* Au$_{3}$Y$_{2}$Ca$_{2}$ (space group #166): r2SCAN ΔH$_{f}$ -0.75 eV per atom
* CoTeI (space group Pmmn): r2SCAN+rVV10 ΔH$_{f}$ -0.28 eV per atom
* Rb4GaI5 (space group I4): HSE06 ΔH$_{f}$ -1.44 eV per atom
* Al$_{3}$Rh$_{3}$Ir$_{2}$CoTi$_{3}$ (space group #44): HSE06 ΔH$_{f}$ -1.09 eV per atom